Simulation summary

HfSe2S (P21/m, no. 11), (10-1) face, terminated by S over 2 Se
functional: r²SCAN+rVV10
theoretical gap at face: 0.41 eV

BaPb2C2O6F2 (R-3m, no. 166), (0001) face, terminated by Pb over CO3
functional: r²SCAN+rVV10
theoretical gap at face: 4.53 eV

SrGa2(P2O7)2 (P-1), (001) surface, ending in half a plane of Ga over O
functional: r²SCAN
theoretical gap at face: 3.53 eV

Ba2LaRuO6 (C2/m), (001) surface, ending in half a plane of La over O
functional: r²SCAN
theoretical gap at face: 1.00 eV

HfAg2Te3 (C2/m, no. 12), (20-1) face, terminated by Te over Te and HfTe
functional: r²SCAN+rVV10
theoretical gap at face: 0.72 eV

ordered Mg0.75Cd0.25Se (P-43m, no. 215), (210) face, terminated by a half-occupied layer of MgCd over 2 Se
functional: r²SCAN+rVV10
theoretical gap at face: 2.25 eV

barium tritelluride (P-421m, no. 113), (110) face, terminated by a half-occupied layer of Ba over Te
functional: r²SCAN+rVV10
theoretical gap at face: 1.10 eV

MgCaBaF6 (P-31c, no. 163), (10-12) face, terminated by F over 2 F
functional: r²SCAN
theoretical gap at face: 6.77 eV

LaAgTiO4 (P4/nmm), (001) surface, ending in Ag over O
functional: r²SCAN
theoretical gap at face: 1.80 eV

VSiF6 (R-3, no. 148), (11-20) face, terminated by F over F and F
functional: r²SCAN+U
theoretical gap at face: 1.88 eV

Sr4NiO6 (R-3c), (10-11) surface, ending in half a plane of Ni over O
functional: r²SCAN+U
theoretical gap at face: 0.13 eV

alpha-manganese(II) molybdate, (010) face, terminated by 2 O (out of 6 O) over Mn, a half-occupied layer of Mo, 4 O (out of 6 O) and Mn2Mo2O4
functional: r²SCAN+U
theoretical gap at face: 2.66 eV

Mo4ThK4O16 (I41/a, no. 88), (001) face, terminated by 2 O over 2 O and 4 O
functional: r²SCAN
theoretical gap at face: 4.14 eV

CaFe2O4-type monocalcium gallate, (001) face, terminated by O over O and 2 Ga
functional: r²SCAN
theoretical gap at face: 2.60 eV

SrAlB3O7 (Cmme), (221) surface, ending in half a plane of O over half a plane of O and BO
functional: r²SCAN
theoretical gap at face: 4.31 eV

ordered CdTe0.75Se0.25 (P-43m, no. 215), (210) face, terminated by a half-occupied layer of TeSe over Cd
functional: r²SCAN+rVV10
theoretical gap at face: 0.23 eV